First-principles data

Calculations on rhombohedral CdCa3Br8 (R-3m) with r2SCAN+rVV10 yield a mean Bader charge (Ca) of 1.55 e, a mean Bader charge (Cd) of 1.09 e and a mean Bader charge (Br) of -0.72 e. Calculations on monoclinic Al4Pt2Ni3 (C2/m) with DFT (r2SCAN) yield a mean Bader basin volume (Ni) of 14.3 Å³, a mean Bader basin volume (Pt) of 25.1 Å³ and a mean Bader basin volume (Al) of 5.6 Å³. With DFT (r2SCAN), we obtain for hexagonal InAuV4C2 (P-6m2) a width of hyperbolic range of 0.00 eV and a mean interband ε2 from 800 to 2500 nm of 40. Calculations on tetragonal Sn3Rh4YSr2 (P-4m2) with DFT (r2SCAN) yield a nearest neighbours (Rh–Sn) of 2.63 Å, a nearest neighbours (Y–Rh) of 2.77 Å and a nearest neighbours (Sr–Sn) of 3.42 Å. Calculations on Ca2BrCl3 (C2/m) with r2SCAN+rVV10 yield a hole mass (at 5° from c) of 1.5 m_e, a hole mass (at 5° from the normal to the bc plane) of 3.3 m_e and a hole mass (along b) of 3.7 m_e. Calculations on tetragonal Al9MgSc2 (P4/mmm) with DFT (r2SCAN) yield a width of hyperbolic range of 0.00 eV and a mean interband ε2 from 800 to 2500 nm of 38. Calculations on monoclinic V2CrNa3Se6 (C2/m) with DFT (r2SCAN) yield a net moment of 0.6 μB/atom. With DFT (r2SCAN), we obtain for monoclinic La2BaF8 (C2/m) a mean Bader charge (Ba) of 1.74 e, a mean Bader charge (La) of 2.38 e and a mean Bader charge (F) of -0.81 e. Calculations on cubic Ni4BaSb12 (Im-3) with DFT (r2SCAN) yield an electrons per atom (filled shells, Sb 5p) of 3.4 and a band centre from the Fermi level (filled shells, Sb 5p) of -3.56 eV. With DFT (r2SCAN), we obtain for tetragonal Zn12Pd3Mn (P4/mmm) a states at the Fermi level of 0.31 per eV per atom. Calculations on Ta2Nb3Mo4 (P-3m1) with DFT (r2SCAN) (remark: metallic, and in good metals electrons carry most of the heat) yield an electronic thermal conductivity by Wiedemann Franz at 300 K of 81 W/(m K), a bulk over shear modulus of 3.08, a longitudinal sound speed of 5.34 km/s, a transverse sound speed of 2.54 km/s, a mean sound speed of 2.86 km/s, a Debye temperature of 333 K and a minimum lattice thermal conductivity of 0.89 W/(m K). Calculations on monoclinic ScCuSrS3 (C2/m) with DFT (r2SCAN) yield a quadrupole coupling size (Cu) of 11.3 MHz, a highest NQR line (Cu) of 6.04 MHz, a field gradient Vzz (Sc) of 1.01 ×10²¹ V/m², a field gradient's asymmetry (Sc) of 0.99, a quadrupole coupling size (Sc) of 5.35 MHz and a highest NQR line (Sc) of 1.03 MHz. With DFT (r2SCAN), we obtain for HfPdAgZn (F-43m) a colour CIELAB (L*) of 67, a colour CIELAB (a*) of 16, a colour CIELAB (b*) of -2 and a colour CIELAB (C*) of 16. With r2SCAN+U, we obtain for MnTiSb2O8 (Cmmm) a nearest neighbours (Ti–O) of 1.93 Å, a nearest neighbours (Sb–O) of 1.96 Å and a nearest neighbours (Mn–O) of 2.13 Å. With DFT (r2SCAN), we obtain for orthorhombic In2Ni2Mg (Pmmn) a volume of 17 Å³/atom. Calculations on monoclinic VFe3Zn2O8 (C2/m) with r2SCAN+U yield a quadrupole coupling size (V) of 9.85 MHz and a highest NQR line (V) of 2.10 MHz.